Computed values

Si(001)–SiO2 interface model 2, Si atom (bonded to 4 Si at 2.34 to 2.39 Å; 2.3 Å from the defect's centre; 1.5 Å into the Si from the interface) at an O vacancy with added H (charge +1; 1.3 Å into the Si from the interface) in a stack by DFT-HSE06 (remark: one small model of the interface) => ground-state Si partial charge from intrinsic atomic orbitals -0.15 e